Within DFT-r2SCAN, VCr2 (I4/mmm) is found to have a B0 of 255 GPa.